Calculated properties

Calculations on the Mg_Hf–Hᵢ complex in HZO (HfZrO₄) [Pc] (polar orthorhombic phase, Hf and Zr in alternate (001) planes, charge 0, spin 1/2, about C1 symmetry, nucleus: Zr with 7 O at 2.02 to 2.28 Å, 2.27 Å from the atom with the most spin) with HSE06 (remark: this charge is never the stable one; the isotropic part lacks core polarization) yield a b(⁹¹Zr) (axial hf coupling, A∥ = a + 2b) of 0.24 MHz.
Calculations on the N_O–Si_Zr complex in monoclinic zirconia (charge 0, spin 1/2, on the O site with 4 Zr at a mean 2.21 Å, about C1 symmetry, nucleus: Zr with 6 O at 2.00 to 2.27 Å and 1 N at 2.86 Å, 2.86 Å from the atom with the most spin) with DD-PBE0 on HSE06 geometries (remark: this charge is never the stable one; the isotropic part lacks core polarization) yield a b(⁹¹Zr) (axial hf coupling, A∥ = a + 2b) of -1.36 MHz.